Computed values

NbMgO₃ in No. 2 by hybrid DFT (HSE06) → calculated direct band gap 1.88 eV
SnBaS₃ in No. 62 by hybrid DFT (HSE06) → calculated direct band gap 1.94 eV
PdAg₂O₂ in No. 71 by hybrid DFT (HSE06) → calculated direct band gap 2.28 eV
LiSrAlP2 in I-4m2 by DFT (r2SCAN) → calculated direct band gap 1.41 eV
SnAsPS in No. 31 by hybrid DFT (HSE06) → calculated direct band gap 0.97 eV
TaThO₄Cl in No. 2 by hybrid DFT (HSE06) → calculated direct band gap 6.06 eV
BeBiCl₅ in No. 15 by r2SCAN+rVV10 → calculated direct band gap 3.77 eV
AlNaS₂ in No. 122 by hybrid DFT (HSE06) → calculated direct band gap 4.80 eV
CdTl₂F₄ in No. 139 by hybrid DFT (HSE06) → calculated direct band gap 4.33 eV
Au₃LaO₆ in No. 164 by hybrid DFT (HSE06) → calculated direct band gap 3.57 eV
AcRa₂SbO₆ in No. 87 by r2SCANh → calculated direct band gap 5.19 eV, mass per unit volume 8.66 g/cm³, E_hull (compound itself excluded from the hull) -69 meV/atom
Cs12S5F2 in Cmmm by DFT-PBE → calculated direct band gap 1.95 eV
Pb2TeO5 in C2/c by hybrid DFT (HSE06) → calculated direct band gap 3.65 eV
Co₅S₄Br₂ in No. 115 by r2SCAN+rVV10 → calculated direct band gap 0.97 eV
MoCrI₆ in No. 146 by r2SCAN+rVV10 → calculated direct band gap 1.07 eV
AlLuCaO₄ in No. 107 by hybrid DFT (HSE06) → calculated direct band gap 6.13 eV
NaBO₂ (sodium metaborate) in No. 14 by hybrid DFT (HSE06) → calculated direct band gap 6.92 eV
AgRbTe in No. 129 by hybrid DFT (HSE06) → calculated direct band gap 1.66 eV
BeHPO4·5H2O in P1 by r2SCAN+rVV10 → calculated direct band gap 5.94 eV
AlSrGeH in No. 156 by hybrid DFT (HSE06) → calculated direct band gap 1.78 eV
WHI₂ in No. 63 by r2SCAN+U+rVV10 → calculated direct band gap 2.61 eV
rock-salt lanthanum phosphide by DFT (r2SCAN) → calculated direct band gap 0.36 eV
chalcopyrite BeSnAs2 in I-42d by DFT (r2SCAN) → calculated direct band gap 1.20 eV
Na2TeI6 in P-31m by hybrid DFT (HSE06) → calculated direct band gap 2.46 eV